Calculated properties

rev-vdW-DF2 gives In2GaB3N6 (space group P-6) (remark: doubtful: the cell and its end members may not have kept one structure) an InB2N3–InGa2N3 mixing energy (P63/mcm endmembers as reference) of 101.6 meV atom⁻¹.